Simulation summary

ZrMn6AlIn3Sn2 (P-6m2), ferromagnetic configuration / GGA-PBEsol / density of states within about 0.4 eV of the Fermi energy: 0.937 states/eV per atom / degree of spin polarisation around EF: 0.41 % / maximum local spin moment: 2.212 μB
Ba2UMnO6 (Fm-3m) / GGA-PBEsol / crystal density: 7.580 g cm⁻³ / avg. NN distance rNN: 2.252 Å / a-axis lattice constant: 8.347 Å / average Mn-site bond length (4 nearest neighbors): 2.075 Å [lab value: a = 8.52 Å ((NH4)3FeF6 type)]